DFT results

Within BLYP, CuGaO4Sc (R3m) is found to have a net magnetic moment μ of 0.1 μB per atom.
Within DFT-LDA, Ge2In2STe4 (Cm) (at 8 GPa) is found to have a density of states within about 0.2 eV of the Fermi energy of 0.318 states/eV per atom.
Within DFT (PBEsol), AgAuIn3 (C2) is found to have an atomic volume of 22 Å3/atom.
Within DFT (PBE), AgNaSe4SnZn (C2) (at 2 GPa) is found to have a mass per unit volume of 5.284 g/cm3, an average nearest-neighbor distance ⟨d_NN⟩ of 2.562 Å and a mean bond length between the Zn site and its 8 nearest neighbours of 3.031 Å.
Within HSE06@PBE, B2N3Sb (Cmcm) (at 4 GPa) is found to have a calculated E_g^dir of 1.351 eV.
matlockite-type SrFBr (P4/nmm) (-1% uniaxial strain along [110]) was studied in DFT (PBEsol) (remark: doubtful), where its hole effective mass (harmonic mean over directions) equals 1.163 m_e.
Al8CoNi7 (Pmmm) was studied in EAM (force field), where its lowest q = 0 optical phonon frequency ν_opt (minus sign if imaginary) equals 110.9 cm^-1.
Within PBE+SOC, ZnCNi3 (Pm-3m) is found to have a density of states within about 0.2 eV of the Fermi energy of 0.829 states/eV per atom.